WCoNi₂Si₈ in P2/m
functional: SevenNet-l3i5 (machine-learned potential)
lowest optical phonon frequency at Γ (imaginary shown as negative): -45.67 1/cm

rock-salt InSb, +0.5% (001) biaxial strain
functional: SevenNet-l3i5 (machine-learned potential)
lowest optical phonon frequency at Γ (imaginary shown as negative): 26.51 1/cm

Pb₃In₂O₆ in I4/mmm
functional: SevenNet-l3i5 (machine-learned potential)
lowest optical phonon frequency at Γ (imaginary shown as negative): -137.7 1/cm

L12 LaSn₃ in Pm3̄m, +2.25% strain along [001], no Poisson relaxation
functional: GGA-PBEsol
lowest optical phonon frequency at Γ (imaginary shown as negative): 52.01 1/cm

Bi₂Te₃, free-standing 2D crystal, in-plane ε_xx = ε_yy = +0.5%
functional: GGA-PBEsol
lowest optical phonon frequency at Γ (imaginary shown as negative): 36.60 1/cm

BaCrSb₂ in I4/mmm
functional: SevenNet-0 (machine-learned potential)
lowest optical phonon frequency at Γ (imaginary shown as negative): -26.65 1/cm

Ta2O5 in Cmmm
functional: GGA-PBEsol
lowest optical phonon frequency at Γ (imaginary shown as negative): 10.16 1/cm
mean electronic dielectric constant ε_∞: 5.492
mean long-wavelength refractive index: 2.344
measured: Ta2O5 (phase not stated): electronic permittivity = 4.84 (refractive index squared), refractive index = 2.27 (at 488 nm)

SiSn in P63mc, +2% uniaxial strain along [1-100], other dimensions held
functional: GFN1-xTB (tight binding)
lowest optical phonon frequency at Γ (imaginary shown as negative): 29.48 1/cm

AlH₃ in R3̄c
functional: GGA-PBE
lowest optical phonon frequency at Γ (imaginary shown as negative): 308.4 1/cm

NbSe₂, free-standing 2D crystal, in-plane ε_xx = ε_yy = +1%
functional: r²SCAN
lowest optical phonon frequency at Γ (imaginary shown as negative): 126.8 1/cm

ZnHF in F-43m
functional: GGA-PBE
remark: doubtful
lowest optical phonon frequency at Γ (imaginary shown as negative): 119.2 1/cm

InScN2 in P3m1, -2% uniaxial strain along [1-100]
functional: GGA-PBEsol
lowest optical phonon frequency at Γ (imaginary shown as negative): 116.8 1/cm
mean electronic dielectric constant ε_∞: 6.909

KAgGeF6 in F-43m
functional: GGA-PBE
lowest optical phonon frequency at Γ (imaginary shown as negative): -47.84 1/cm
mean electronic dielectric constant ε_∞: 2.213
mean long-wavelength refractive index: 1.488
n_e − n_o: 0.000

LiC in Immm, +1% (001) biaxial strain
functional: MACE-MPA-0 (machine-learned potential)
lowest optical phonon frequency at Γ (imaginary shown as negative): 262.3 1/cm

CdHgZn₂S₄ in P3m1
functional: PET-OMAD-S (machine-learned potential)
lowest optical phonon frequency at Γ (imaginary shown as negative): 27.12 1/cm

TiSi₂O₆ in C2, -0.75% (001) biaxial strain
functional: GGA-PBE
lowest optical phonon frequency at Γ (imaginary shown as negative): 75.25 1/cm

Fe₃Si in Pm3̄m
functional: PET-OMat-S (machine-learned potential)
lowest optical phonon frequency at Γ (imaginary shown as negative): 215.2 1/cm

LiNO₂ in Imm2
functional: GGA-PBEsol
lowest optical phonon frequency at Γ (imaginary shown as negative): 131.6 1/cm

wurtzite Si₀.₅Ge₀.₅ in P6₃mc, +2.4% (0001) biaxial strain
functional: vdW-DF-cx
lowest optical phonon frequency at Γ (imaginary shown as negative): 64.29 1/cm

B2 NiAl, +1% (001) biaxial strain
functional: GGA-PBEsol
lowest optical phonon frequency at Γ (imaginary shown as negative): 298.9 1/cm

Heusler AuCuZn2 in Fm-3m
functional: r²SCAN
lowest optical phonon frequency at Γ (imaginary shown as negative): 103.0 1/cm

AgCuO in Cmme, uniaxially strained by +3.6% along [001]
functional: LDA
remark: doubtful: it relaxed to a cell whose proportions differ from the given one's by over 8%
lowest optical phonon frequency at Γ (imaginary shown as negative): 11.52 1/cm

ordered Ge₀.₂₅Si₀.₇₅ in C2/m
functional: PET-OMat-S (machine-learned potential)
lowest optical phonon frequency at Γ (imaginary shown as negative): 92.53 1/cm

La₂FeAlO₆ in P4/mmm
functional: SevenNet-0 (machine-learned potential)
lowest optical phonon frequency at Γ (imaginary shown as negative): 37.45 1/cm

beta-tin Si in I41/amd
functional: PET-MAD-S 1.6 (machine-learned potential)
lowest optical phonon frequency at Γ (imaginary shown as negative): 91.98 1/cm

Cd₂ZnCl₆, free-standing 2D crystal, in-plane ε_xx = ε_yy = +2.4%
functional: WC
lowest optical phonon frequency at Γ (imaginary shown as negative): 45.72 1/cm

TiO₂ in P4₂/nmc
functional: r²SCAN
lowest optical phonon frequency at Γ (imaginary shown as negative): -73.81 1/cm
mean electronic dielectric constant ε_∞: 7.084
mean long-wavelength refractive index: 2.662
n_e − n_o: -0.426
measured: TiO2 (phase not stated): refractive index = 2.71 (polymorph); TiO2 (rutile, P42/mnm): electronic permittivity = 7.37 (weighted mean over directions), size of the birefringence = 0.287 (mean value)

WSiC₂ in P3m1
functional: PET-OMat-S (machine-learned potential)
lowest optical phonon frequency at Γ (imaginary shown as negative): 37.31 1/cm

FeZn₅Te₆ in P3m1
functional: PET-OMat-S (machine-learned potential)
lowest optical phonon frequency at Γ (imaginary shown as negative): 22.03 1/cm

Sc2AlGaN4 in Pm
functional: SevenNet-l3i5 (machine-learned potential)
lowest optical phonon frequency at Γ (imaginary shown as negative): 101.7 1/cm

MgSnN₂ in R3m, at a pressure of 10 GPa
functional: PET-OMAD-S (machine-learned potential)
lowest optical phonon frequency at Γ (imaginary shown as negative): 115.2 1/cm

In₂GaAlSb₄ in P3m1
functional: PET-OMat-S (machine-learned potential)
lowest optical phonon frequency at Γ (imaginary shown as negative): 26.29 1/cm